Simulation summary

| Crystal | Case | Functional | Remark | Smallest-magnitude principal value of the ⁶⁹Ga hyperfine tensor [MHz] | Intermediate-magnitude principal value of the ⁶⁹Ga hyperfine tensor [MHz] | Gallium-69 hyperfine parameter along the principal axis of strongest coupling [MHz] |
|---|---|---|---|---|---|---|
| wurtzite gallium mononitride | silver substitutional on gallium (AgGa), charge 0, spin 1, about Cs symmetry, nucleus: Ga with 4 N at 1.94 to 1.95 Å, 1.94 Å from the atom with the most spin, mean of 2 alike, the higher in axial coupling's size of 2 such | hybrid DFT (HSE06) | the isotropic part lacks core polarization | -28.1 | -30.5 | -31.3 |